Calculated properties

According to DFT (PBE), tetragonal ZnCu₂ (space group I4/mmm) (+1% (001) biaxial strain) has a volume of 12.7 Å³ per atom.

At the MACE-MPA-0 (machine-learned potential) level, tetragonal La₂NiTiO₆ (space group P4/mmm) shows a volume of 12.2 Å³ per atom.